Simulation summary

N,N'-diisopropylformamidine adsorbed on α-cristobalite SiO2(101) with 4.9 single silanols per nm² (coverage 0.61 per nm², intact) was studied in r2SCAN+rVV10, where its length of the shortest O-H···N H-bond, measured from the surface H atom to the acceptor equals 1.50 Å and its largest change in carbon-nitrogen bond length on adsorption equals -0.018 Å.